{"formula": "ErCuS2", "sg": "Pnma", "xc": "r2SCAN", "stiffness coefficient c44 [GPa]": 27.0, "stiffness coefficient c55 [GPa]": 46.1, "stiffness coefficient c66 [GPa]": 28.1}
{"formula": "RbGeBrF2", "sg": "P21/m", "xc": "r2SCAN+rVV10", "Vzz at the Rb nucleus [×10²¹ V/m²]": 2.47, "η of the EFG at Rb": 0.34, "absolute value of eQV_zz/h at the rubidium nucleus [MHz]": 7.99, "highest nuclear quadrupole resonance frequency of rubidium [MHz]": 4.07, "Vzz at the Ge nucleus [×10²¹ V/m²]": -17.5, "η of the EFG at Ge": 0.34}
{"formula": "Bi2Br3Cl6Rb3", "sg": "P321", "xc": "r2SCAN+rVV10", "electron DOS effective mass [m_0]": 2.7, "effective DOS Nc (T = 300 K) [cm⁻³]": 1.1e+20, "energy of the next conduction band above the lowest one [eV]": 0.00, "effective hole mass [m_0]": 1.3, "hole DOS effective mass [m_0]": 1.7, "valence-band effective DOS at room temperature [cm⁻³]": 5.7e+19}
{"formula": "In6O12Te", "sg": "R-3", "xc": "r2SCAN shifted to the HSE06 gap", "E_onset (direct absorption, α = 1/μm) [eV]": 3.50, "calculated optical absorption onset relative to Eg [eV]": 0.63, "E_onset (direct absorption, α = 10/μm) [eV]": 4.21, "α_dir(589 nm) [per μm]": 0.00, "limiting efficiency of a 0.5-micrometre-thick solar cell based on the direct absorption spectrum [%]": 2.7}